Computed values

| compound | space group | case | method | remark | result |
|---|---|---|---|---|---|
| ditantalum carbide | P-3m1 | Sb on the C site, chemical potentials bounded by the elemental phases or spontaneous vacancy formation, competing compounds not considered | DFT-r2SCAN | not checked against measurements | Sb impurity formation energy in the Ta-rich limit, referenced to bulk Sb 6.96 eV; Sb impurity formation energy in the C-rich limit, referenced to bulk Sb 9.15 eV |
| silicon vacancy (V_Si) in the vicinity of the Si(001)-Si2N2O interface | - | 9.0 Å into the Si from interface 2, Si coordination 4 | DFT-HSE06 | one site in one model; a nearby site is lower; a lower state of another sort isn't counted; a broken-symmetry spin state; this method missed its lab check | optical (vertical) transition level ε_opt(+1→0) above the valence band edge of Si 0.40 eV; E_rel (q: +1 → 0, after the vertical transition) 0.30 eV; optical (vertical) transition level ε_opt(0→+1) above the valence band edge of Si -0.02 eV; E_rel (q: 0 → +1, after the vertical transition) 0.12 eV; offset ΔQ of the potential energy minima in the configuration coordinate diagram, +1/0 4.7 amu^½ Å |
| a shorted capacitor of polar (Pca21) HfO2 (001) between W(110) electrodes | - | 8 cation planes thick, bcc W strained to fit the film, abrupt single-domain model, polarization counted from cubic fluorite, with 1/2 O removed for each outermost cation at its top interface, polarized toward the top interface | r2SCAN+rVV10 | not checked against measurements | electric field across the film thickness (negative when opposing the polarisation) -1.4 MV/cm |
| NH2 adsorbate on Ru(10-15) predosed with 0.6 p-cymene per square nanometre | - | 1.69 nm² cell, cymene: p-cymene | r2SCAN+rVV10//rev-vdW-DF2 | the same calculation in rev-vdW-DF2 missed its lab check on clean surfaces; the search may have missed a lower arrangement of the layer; the clean surface's cell may differ in width | shift in adsorption energy vs. the clean surface (positive if weaker) 0.03 eV |
| B4 zinc(II) oxide | - | Te on the O site, charge +1, spin 1/2, about C1 symmetry, nucleus: O with 4 Zn at 1.94 to 2.00 Å, 3.21 Å from the atom with the most spin | r2SCAN on HSE06 geometries | in a test radical the isotropic part was over 25% off the all-electron value | isotropic ¹⁷O HFCC -17.7 MHz; A_dip(¹⁷O) (A∥ = A_iso + 2A_dip) -9.85 MHz |
| ZnO (hexagonal, P63mc) with 6.25% P occupancy on the Zn site (2.6×10²¹ cm⁻³) | - | neutral dopant superlattice, lattice fixed at the undoped r2SCAN value, C_s site, without SOC | HSE06 on r2SCAN geometries | not checked against measurements; the valence band edge is ill-defined | theoretical mean in-gap impurity-band position ⟨E_IB⟩ − E_VBM 0.34 eV; theoretical lower edge of the in-gap impurity band relative to the VBM 0.09 eV; theoretical highest energy of the in-gap dopant band relative to the VB edge 0.44 eV; filling factor of the impurity band within the energy gap 100 %; P character of the in-gap impurity band 29 %; combined contribution of the sites adjacent to the P dopant to the in-gap defect band 47 % |
| diamond (carbon) | - | substitutional Os, charge +1, spin 1/2, about D2d symmetry, nucleus: Os with 12 C at 1.83 to 2.59 Å, part of the defect and with the most spin | PBEsol on HSE06 geometries | transition-metal guests' couplings missed their lab check; not a gapped ground state in this method; the orbital term is left out, and may be large; the isotropic part lacks core polarization | Os-189 anisotropic HFCC b (A∥ = a + 2b) 52.5 MHz |
| amorphous indium gallium zinc oxide with an atomic ratio of In:Ga:Zn = 2:1:3 | - | Zn atom (bonded to 4 O; 3.10 Å from the defect) at interstitial H (charge +1; as a hydroxyl; nearest metals Ga at 2.5 Å, In at 2.5 Å, Ga at 2.8 Å, Zn at 2.9 Å and In at 2.9 Å) | HSE06 on r2SCAN geometries | such values missed their lab check; a learned potential made the glass | C_Q(⁶⁷Zn) 12.5 MHz |
| sapphire (aluminium oxide) | - | C on the O site, spin state with total moment 1 μB for defect charge +1 and 2 μB for defect charge 0 | DD-r2SCAN | one charge is never the lowest (negative U) | (+1/0) charge transition level above the VBM 3.70 eV; (+1/0) charge transition level below the CBM 6.45 eV |
| substoichiometric polar Pca2_1 ZrO2 with uncompensated oxygen vacancies occupying 1.56% of the O sublattice | - | (001) film, +2% biaxial, Zr32O63 cell, coherent reversal (tetragonal pathway) | r2SCAN+rVV10 | - | mean anion travel with respect to the cation sublattice 0.551 Å; anion effective charge Z_eff averaged over its displacement -1.89 e |
| monoclinic hafnium dioxide | - | complex formed by the H interstitial and Zr on the Hf site, charge 0, spin 1/2, about C1 symmetry, nucleus: Hf with 7 O at 2.06 to 2.25 Å, 3.23 Å from the atom with the most spin | DFT-HSE06 | this charge is never the stable one | Voronoi spin population of the atom 0.087 electrons; p-projected spin magnetization within the atom's PAW sphere 0.001 electrons; d-orbital spin population in the atom's PAW sphere 0.070 electrons |
| CH3 adsorbed on silicon-terminated PtSi(011) (lattice axes b < a < c) with a precoverage of 5.1 F per nm² | - | slab area 1.58 × 10⁻¹⁴ cm² per cell | rev-vdW-DF2 | the surface itself rearranges; the layer rearranges into a higher form than its reference, and a lower one may exist | net charge of the adsorbed species by Bader analysis -0.58 e; adsorption-induced work function shift Δφ -0.29 eV; highest harmonic vibrational frequency of the adsorbate 3027 cm⁻¹ |
| SiH4_ads + Br_ads → SiH3_ads + HBr_ads on the Si-terminated tetragonal MoSi2(112) surface pre-covered by 6.5 bromine atoms per square nanometre | - | slab area 1.24 × 10⁻¹⁴ cm² per cell | optB88-vdW//rev-vdW-DF2 | the same calculation in rev-vdW-DF2 missed its lab check on clean surfaces' barriers; the surface itself rearranges; the layer rearranges into a higher form than its reference, and a lower one may exist; the layer has a lower arrangement that the search missed | reverse barrier height, E_b,rev, from products at infinite separation on the surface 1.19 eV |
| zinc blende GeSi | - | W interstitial, modeled as ordered, uncharged defect | PBEsol (partly with r2SCAN force constants) + T-matrix | not checked against measurements; from a small supercell, whose images affect the defect strongly; the real, disordered material conducts heat much less well; the force constants are rough | first (lowest) phonon-scattering resonance frequency, from phase shifts, whether sharp or broad 4.2 THz |
| bare InAs(111)B-(2×2) | - | neutral Si atom on In's site, slab model with a 1.92 nm² lateral cell | rev-vdW-DF2//r2SCAN+rVV10 | r2SCAN+rVV10 missed its lab check | segregation energy from the sixth atomic layer to the second atomic layer, negative if favourable -0.29 eV; E_seg, 6th → 4th layer (negative if favorable) 0.12 eV |
| a Si dangling bond (backed by three O) with added O near the interface of SiO2 on Si(110) | - | 4.3 Å into the amorphous SiO2 from interface 2 | TASK | one site in one model; one charge is only metastable; a lower structure may be missing; the same calculation in HSE06 missed its lab check | thermodynamic charge-state transition energy (0/-1) from the top of the silicon valence band -0.42 eV |
| antimony-doped 2H-WS2 (P63/mmc) at a doping level of 7.7×10²⁰ atoms/cm³ (2.08% S-site substitution) | - | bulk layered host at its undoped r2SCAN+rVV10 lattice constants, regularly spaced neutral dopants, without spin-orbit effects | LAK on r2SCAN+rVV10 geometries | not checked against measurements | change in VBM energy due to doping, with the host atom cores as reference 0.091 eV; valence-band-edge spectral weight after doping 96 %; fraction of the valence band edge state on antimony 2.8 %; ΔE_C on doping (host-core aligned) 0.009 eV; conduction-band-edge spectral weight after doping 96 %; Sb character at the bottom of the conduction band 0.9 % |
| elementary step SiHCl3* → SiCl3* + H* on the Si termination of tetragonal WSi2(112) at 12.9 nm⁻² O precoverage | - | slab area 1.24 × 10⁻¹⁴ cm² per cell | RPBE//rev-vdW-DF2 | the surface itself rearranges; may include a further rebuilding of the surface | reverse barrier height, E_b,rev, from products at infinite separation on the surface 1.56 eV; apparent activation energy relative to the gas-phase reactant 1.82 eV; ΔE_TS relative to the clean surface (gas-phase reference for both) 0.96 eV |
| amorphous In-Ga mixed oxide with a molar In-to-Ga ratio of 1:2 | - | O atom (bonded to 1 In and 2 Ga at 1.82 to 2.07 Å), melt-quench model no. 6, without defects | DFT-r2SCAN | such values missed their lab check; a learned potential made the glass | C_Q(¹⁷O) 5.07 MHz; asymmetry η_Q of the quadrupole coupling tensor 0.51 |
| cubic Sc2O3 | Ia-3 | Ag migration by the interstitial mechanism, path: the lowest for long-range travel, charge +1 | DFT-r2SCAN | a rival form or path lies close; not checked against measurements | activation energy for migration under hydrostatic strain, volume change -1.5% 1.342 eV; activation energy for migration under hydrostatic strain, volume change +1.5% 1.211 eV; E_m at -2% biaxial (001) in-plane strain, most favourable orientation 1.307 eV; E_m at +2% biaxial (001) in-plane strain, most favourable orientation 1.132 eV; minimum hopping barrier among orientations at ε = -1% under uniaxial stress σ ∥ [110] 1.238 eV; minimum hopping barrier among orientations at ε = +1% under uniaxial stress σ ∥ [110] 1.222 eV |
| CH3C(CH)O(a) → CH3CCH(a) + O(a) on the Al-terminated (100) face of NiAl | - | - | harmonic transition-state theory on RPBE//rev-vdW-DF2 | the surface itself rearranges | log10 of the forward rate coefficient in s⁻¹ at 200 °C 4.6; log10 of the forward rate coefficient in s⁻¹ at 300 °C 5.9; log10 of the forward rate coefficient in s⁻¹ at 400 °C 6.8; log10(k_rev/s⁻¹) at 300 °C, per site at unit coverages -0.2 |
| aqueous-phase scission of the hafnium–oxygen bond in Hf(OH)2F-OHf(OH)3 (a molecular model for HfO2) by H3PO4 | - | plus 3 explicit H2O, etchant conc. 1 M, route beginning with attachment of the incoming group to the metal | ωB97M-V/SMD//B3LYP-D4 | this method missed its lab check; the change with temperature is unreliable; the metal has fewer neighbors than in many solids, so may react far more easily than its film; the metal may hold too few waters; ωB97M-V's barriers on metals are below measured ones; forms with a further bridge, which can be much lower, were left out | Gibbs free energy of activation ΔG‡ at 80 °C for the greatest climb from the reactants or any previously reached minimum 53.9 kJ/mol; decadic logarithm of the Eyring–Polanyi rate per bond in s⁻¹ at 80 °C with etchant at 1 mol dm⁻³ 4.9; Gibbs free energy of activation ΔG‡ at 160 °C for the greatest climb from the reactants or any previously reached minimum 57.7 kJ/mol; decadic logarithm of the Eyring–Polanyi rate per bond in s⁻¹ at 160 °C with etchant at 1 mol dm⁻³ 6.0 |
| amorphous Ga-Zn oxide (Ga:Zn = 2:1) | - | O atom (bonded to 2 Ga and 1 Zn at 1.82 to 1.89 Å), defect-free, quenched sample 4 | DFT-r2SCAN | such values missed their lab check; a learned potential made the glass | C_Q(¹⁷O) 5.68 MHz; asymmetry η_Q of the quadrupole coupling tensor 0.39 |
| Ti(N(CH3)2)2Cl2 adsorbed on Al-terminated Al3Ti(110) precovered with 2.9 CH3CH(CH2)CH3 per nm² | - | 1.4 nm² cell | r2SCAN+rVV10//rev-vdW-DF2 | the search may have missed a lower arrangement of the layer; a rough estimate, and no saddle; the path's top lies elsewhere | energy cost of forcing the molecule through the layer, with respect to the gas 0.14 eV |
| AlH(CH3) adsorbed on Al-terminated Al3Ta(110) precovered with 17.9 Ta per nm² | - | slab area 1.4 × 10⁻¹⁴ cm² per cell | rev-vdW-DF2 | an adsorbed state may be short-lived | d_min(Al–Ta), adsorbate Al to surface Ta 2.81 Å; d_min(C–Ta), adsorbate C to surface Ta 2.42 Å; d_min(H–Ta), adsorbate H to surface Ta 1.94 Å; intra-adsorbate Al–C bond length 2.11 Å; max. C-H bond length (adsorbate) 1.14 Å; intra-adsorbate Al–H bond length 1.80 Å |
| initially bare NbN(100), after adsorbing 7.7 H per nm² | - | removal of one surface atom as NbH(g), 0.78 nm² cell | rev-vdW-DF2//r2SCAN+rVV10 | not checked against measurements; a rebuilt layer, which a real surface needn't reach; an upper bound | E_removal (easiest site found, any ligands from the surface) 8.98 eV |
| RuTi | Pm-3m | Be diffusing by the vacancy mechanism, at a Ru lattice site with a paired Ru vacancy, rich limits bounded by the pure elements or by spontaneously forming vacancies, no competing compounds included | PBEsol on r2SCAN geometries | the same calculation in r2SCAN missed its lab check; a structure wasn't relaxed in its final electronic state; an upper bound; diffusion in real samples may be far faster | activation energy of diffusion with equilibrium vacancies, Ru-rich 6.62 eV; activation energy of diffusion with equilibrium vacancies, Ti-rich 5.11 eV |
| clean In0.5Ga0.5As(110) | - | surface As atom (bonded to 2 Ga and In, and to C of the adsorbate; 0.4 Å below the adsorbate-free surface's top heavy atom) beside intact adsorbed hexafluoroacetylacetone (enol), adsorbed at an areal density of 0.69/nm² | r2SCAN ΔSCF on r2SCAN+rVV10 geometries | its lab check passed, but had no case like this; the alloy is an ordered stand-in | As 3d5/2 binding energy shift relative to the substrate peak 0.71 eV; initial-state contribution to the As 3d5/2 core-level shift relative to the substrate peak 0.59 eV; core-hole screening contribution to the As 3d5/2 BE shift relative to the substrate signal 0.12 eV |
| OH-terminated α-cristobalite SiO2(101) with 4.9 OH nm⁻² as single silanols | - | reaction O-SiH(NMe2)2* + NH3 → O-Si(NH2)(NMe2)2* + H2 (co-reactant's ligand exchange; following O-H* + SiH(NMe2)3 → O-SiH(NMe2)2* + HNMe2; the grafted Si is bonded to one O of the surface), simulation box cross-sectional area: 1.63 nm2 | transition-state theory on rev-vdW-DF2//r2SCAN+rVV10 | r2SCAN+rVV10 missed its lab check on barriers; a higher saddle may lie on the way | common logarithm of the rate coefficient in s⁻¹ for reaction from the adsorbed state at T = 300 °C -1.9; common logarithm of the rate coefficient in s⁻¹ for reaction from the adsorbed state at T = 400 °C 0.0 |
| clean W(110) surface | - | band of the bend of CH bonded to two C and two W (mixed with the bend of CH bonded to two C and W; C-C stretch of CH bonded to two C and W; the 3rd highest in wavenumber of 5 such; 2 modes per cell) at the reacting site after the step RuCp2 → Ru(C5H5)* + C5H5*, computational cell 1.1 nm² in area | rev-vdW-DF2 | such values missed their lab check in r2SCAN+rVV10; the product may have lower forms | ω_harm (intensity-weighted mean) 876 cm⁻¹ |
| antipolar orthorhombic (Pbca) HfO2 with La on 6.25% of the cation sites, compensating vacancies on 1.56% of the O sites and uncompensated vacancies on 3.12% of the O sites | - | stress-free, one quasi-random Hf30La2O61 cell | DFT-PBEsol | not checked against measurements | pseudocubic short-axis length 5.006 Å; b_pc (a_pc ≤ b_pc ≤ c_pc) 5.074 Å; longest pseudocubic lattice constant 5.242 Å |
| AlCp adsorbed on Al/Cu-terminated η2-CuAl(001) (axes b < c < a) | - | - | RPBE//rev-vdW-DF2 | the same calculation in rev-vdW-DF2 missed its lab check | formation energy (against AlCp(g)) -0.81 eV; formation energy (reference species: Al(s), CH4(g), H2(g)) 6.41 eV |